First-principles data

compound  symmetry  case  method  density of states within about 0.2 eV of the Fermi level [states/eV per atom]
HfNbPd(100)  P4/nmm, no. 129  6.8 Å thin film  DFT-LDA  1.034
Ru2NiCuAl4  I4mm, no. 107  -  r²SCAN  0.335